{"formula": "non-crystalline SiO2 with 4.1 F atoms per square nanometre", "case": "ligand transfer F* + In(CH3)3 → CH3* + InF(CH3)2, which hands CH3 to a top Si atom (originally bonded to 3 O and 1 F), simulation cell with a 1.45 nm² cross-section parallel to the surface", "xc": "r²SCAN+rVV10", "remark": "one patch of a glass that a learned potential made; the surface is metastable, as it has a lower form", "d(C–Si) of the new bond in the product [Å]": 1.83}